Calculated properties

Crystal; Space group; Method; Remark; Energy of mixing from ZrNi4Ga and ZrCu4Ga in the F-43m structure [meV/atom]
ZrCu3NiGa; R3m; r²SCAN+rVV10; doubtful: the cell and its end members may not have kept one structure; -45.20